Calculated properties

Compound, Symmetry, Method, Effective mass of holes in a direction inclined at 12° to [10−1] [m_e], mh* (∥ b) [m_e], Effective mass of holes at 32° to the bc-plane normal [m_e]
C10H12N2O4Zn, P2/c, r²SCAN+rVV10, 3.8, 17, 21